With LDA, we obtain for B₄P₃N (P-43m) a hole effective mass (harmonic mean over directions) of 0.275 mₑ. Calculations on MoSeTe (R3m) with LDA yield a hole effective mass (harmonic mean over directions) of 0.946 mₑ. With PBE+D3(BJ), we obtain for a nanosheet of 3R-molybdenum(IV) selenide (number of layers: 2) a hole effective mass (harmonic mean over directions) of 1.305 mₑ. With PBEsol, we obtain for GaAl₃Sb₂As₂ (Amm2) a hole effective mass (harmonic mean over directions) of 0.128 mₑ, a shear modulus (VRH average) of 33.74 GPa, a Hill-averaged Young's modulus of 85.46 GPa, a largest normal-mode wavenumber at the simulation cell's Brillouin-zone center of 350.5 cm⁻¹, a formation energy referenced to the Amm2 phases of GaAl₃As₄ and GaAl₃Sb₄ of 32.88 meV per atom and a Poisson's ratio (Voigt–Reuss–Hill average) of 0.267. With PBEsol, we obtain for SrCaPbTiO₆ (I-4) (remark: doubtful) a hole effective mass (harmonic mean over directions) of 6.441 mₑ. With PBE+D4, we obtain for a nanosheet of ordered In₀.₅Ga₀.₅Te (P6₃mc) (1 ML) a hole effective mass (harmonic mean over directions) of 0.245 mₑ. Calculations on ordered SrTe₀.₂₅S₀.₇₅ (Pm-3m) with r2SCAN yield a hole effective mass (harmonic mean over directions) of 0.474 mₑ, a shear modulus (VRH average) of 30.51 GPa, a Hill-averaged Young's modulus of 74.92 GPa, a largest normal-mode wavenumber at the simulation cell's Brillouin-zone center of 192.3 cm⁻¹, a formation energy referenced to the Fm-3m phases of SrTe and SrS of 87.64 meV per atom and a Poisson's ratio (Voigt–Reuss–Hill average) of 0.228. With rSCAN, we obtain for a nanosheet of ScGe₂SbSe₅ (P3m1) (1 ML) a hole effective mass (harmonic mean over directions) of 0.368 mₑ. Calculations on a nanosheet of ZrGeTe₄ (Cmc2₁) (1 ML) with GLLB-SC yield a hole effective mass (harmonic mean over directions) of 0.200 mₑ. With LDA, we obtain for NaLiNb₂O₆ (R3m) a hole effective mass (harmonic mean over directions) of 1.558 mₑ. Calculations on a nanosheet of TiSn₂S₆ (C2/m) (1 ML) with AM05 yield a hole effective mass (harmonic mean over directions) of 0.303 mₑ. Calculations on chalcopyrite ZGP (I-42d) with PBE yield a hole effective mass (harmonic mean over directions) of 0.177 mₑ. When it is measured, the hole mass is 0.5 m_e (chalcopyrite). Calculations on a nanosheet of Pb₂Ge₆S₃Se₅ with LDA yield a hole effective mass (harmonic mean over directions) of 0.229 mₑ. Calculations on 2H-tungsten telluride with LDA (VWN) yield a hole effective mass (harmonic mean over directions) of 0.478 mₑ. With RPBE, we obtain for BaCa₂As₂ (Cmc2₁) a hole effective mass (harmonic mean over directions) of 0.402 mₑ. Calculations on a nanosheet of Sn₄SSe₂Te (Pm) (number of layers: 2) with LDA yield a hole effective mass (harmonic mean over directions) of 0.149 mₑ. Calculations on a nanosheet of Bi₂Sb₂SeSTe₄ with PBE+D3(BJ) yield a hole effective mass (harmonic mean over directions) of 0.474 mₑ. With PBEsol, we obtain for Ca4HfZr3S12 (Pm) a hole effective mass (harmonic mean over directions) of 0.665 mₑ and a formation energy referenced to the Pnma phases of CaZrS₃ and CaHfS₃ of 0.092 meV per atom. With WC, we obtain for ScInAl₆N₈ (Cm) a hole effective mass (harmonic mean over directions) of 2.101 mₑ. With PBE, we obtain for Al4PAs2Sb (P-42m) a hole effective mass (harmonic mean over directions) of 0.221 mₑ, a shear modulus (VRH average) of 37.77 GPa, a Hill-averaged Young's modulus of 94.89 GPa, a c11 of 99.83 GPa, a c12 of 47.22 GPa and a c13 of 47.33 GPa. With PBE+D3(BJ), we obtain for a sheet of H2CuSO5 (P-1) (2 layers) a hole effective mass (harmonic mean over directions) of 2.389 mₑ and a maximum spin magnetic moment on a single atom of 0.623 Bohr magnetons. With LDA, we obtain for a nanosheet of GaTeCl (Pnnm) (1 ML) a hole effective mass (harmonic mean over directions) of 0.318 mₑ. Calculations on a nanosheet of W₃S₄Se₂ (Cm) (1 ML) with rev-vdW-DF2 yield a hole effective mass (harmonic mean over directions) of 0.454 mₑ. With PBEsol, we obtain for CaAl₂SnO₆ (R-3) a hole effective mass (harmonic mean over directions) of 2.273 mₑ, a shear modulus (VRH average) of 67.97 GPa, a Hill-averaged Young's modulus of 171.7 GPa, a c11 of 310.3 GPa, a c12 of 92.56 GPa and a c13 of 43.25 GPa. With optB88-vdW, we obtain for Pb₄S₂SeTe (P2/m) (remark: doubtful) a hole effective mass (harmonic mean over directions) of 0.135 mₑ. Calculations on SnSiO4 (Pmn21) with PBEsol+D3(BJ) yield a hole effective mass (harmonic mean over directions) of 1.893 mₑ. With SCAN, we obtain for InAl2P2As (Imm2) a hole effective mass (harmonic mean over directions) of 0.281 mₑ. With PBEsol, we obtain for CaMgTe₄ (P2₁/c) a hole effective mass (harmonic mean over directions) of 0.513 mₑ and a formation energy referenced to the Pa-3 phases of MgTe₂ and CaTe₂ of 5.922 meV per atom. Calculations on Zn₂HfSnO₆ (R3) with PBEsol (remark: doubtful) yield a hole effective mass (harmonic mean over directions) of 3.703 mₑ. Calculations on InGa2Al2As5 (Cm) with LAK yield a hole effective mass (harmonic mean over directions) of 0.206 mₑ. With r2SCAN, we obtain for Sn3SiS8 (C2) (remark: doubtful) a hole effective mass (harmonic mean over directions) of 2.878 mₑ. With PBE+D3(BJ), we obtain for a nanosheet of indium(II) telluride (P6₃/mmc) (number of layers: 2) a hole effective mass (harmonic mean over directions) of 1.387 mₑ.